DFT results

Calculations on Al6Zr3Hf3C10 (P3m1, #156) (P = 5 GPa) with DFT-r2SCAN yield a density of states within about 0.4 eV of the Fermi level of 0.081 states/eV per atom.